{"formula": "Na3Au3Bi2", "sg": "R-3m", "xc": "r²SCAN+rVV10", "total magnetic moment per atom [μB/atom]": 0.00}
{"formula": "L12 TaIr₃", "sg": "Pm3̄m, cubic", "xc": "r2SCAN", "total magnetic moment per atom [μB/atom]": 0.00}
{"formula": "C18H14O2N4", "sg": "C2/c", "xc": "r²SCAN+D4", "total magnetic moment per atom [μB/atom]": 0.00}
{"formula": "antifluorite sodium monoxide", "xc": "r²SCANh", "total magnetic moment per atom [μB/atom]": 0.00}
{"formula": "Ag2HgSnSeS3", "sg": "Cm", "xc": "r2SCAN", "total magnetic moment per atom [μB/atom]": 0.00}
{"formula": "tetragonal Li₂CaI₄", "sg": "P4₁22, tetragonal", "xc": "r2SCAN", "total magnetic moment per atom [μB/atom]": 0.00}
{"formula": "hexagonal VS (vanadium(II) sulfide)", "sg": "P6₃/mmc, hexagonal", "xc": "r2SCAN", "total magnetic moment per atom [μB/atom]": 0.00}
{"formula": "hexagonal Sr₃AlN₃", "sg": "P6₃/m, hexagonal", "xc": "r2SCAN", "total magnetic moment per atom [μB/atom]": 0.00}
{"formula": "cubic HgFe₂O₄ (mercury ferrite)", "sg": "Fd3̄m, cubic", "xc": "HSE06", "total magnetic moment per atom [μB/atom]": 0.00}
{"formula": "cubic Sc₁₂Co₆Ga", "sg": "Im3̄, cubic", "xc": "r2SCAN", "total magnetic moment per atom [μB/atom]": 0.05}
{"formula": "rhombohedral Na₈As₂Te", "sg": "R3̄m, rhombohedral", "xc": "r2SCAN", "total magnetic moment per atom [μB/atom]": 0.00}
{"formula": "Ti3O5", "sg": "C2/m", "xc": "r²SCAN+U", "total magnetic moment per atom [μB/atom]": 0.00}